First-principles data

At the r2SCAN meta-GGA level, the B2W3(101) surface [P4/mbm] (8.4 Å film) shows a surface energy γ of 3.47 J/m^2. At the MGGAC level, Ti substituting for Zr in Zr2MoB6 [P6/mmm] (1 in 12) shows a N(E) within ~0.4 eV of EF of 0.343 states/eV per atom and a largest on-site spin moment of 0.000 Bohr magnetons. At the r2SCAN+rVV10 level, a 2D sheet of BiSbSc2Te6 [Pm] (2 layers) (remark: doubtful) shows an EA of 5.91 eV. At the SOGGA level, the BiZr8(001) surface [I4/mmm] (6.3 Å film) shows a N(E) within ~0.2 eV of EF of 1.356 states/eV per atom. According to WC, Ga4LaSc2 [Immm] (remark: doubtful: it includes the strain energy of another functional's geometry) has a formation energy per atom of -0.63 eV/atom. According to r2SCAN meta-GGA, zinc incorporated on the germanium sublattice (site 1 of 2) in GeNi2 [P-62m] (1 in 9) has a N(E) within ~0.4 eV of EF of 0.635 states/eV per atom. At the r2SCAN meta-GGA level, Ni substituting for Al in TiCu2Al [Fm-3m] (1 in 8) shows a substitutional energy of 0.82 eV. At the r2SCAN meta-GGA level, CaCo2Ga3 [Cmcm] shows an a of 9.717 angstrom, a b-axis length of 7.602 angstrom and a c of 5.208 angstrom.